Simulation summary

* Bi4Te3S3 (R3m), Zr on Bi's site: a hydrogen-like model (on r2SCAN+rVV10's band mass) (remark: a hydrogen-like estimate) distance of the deepest charge transition level from the closer band edge, calculated with HSE06 0.00 eV, Zr donor level below the conduction band minimum (HSE06) 0.00 eV
* cubic Mg<sub>3</sub>N<sub>2</sub>, O dopant on a N site: a hydrogen-like model (on r2SCAN's band mass) (remark: a hydrogen-like estimate) distance of the deepest charge transition level from the closer band edge, calculated with HSE06 0.03 eV, E<sub>C</sub> − E<sub>D</sub> of the dopant (HSE06) 0.03 eV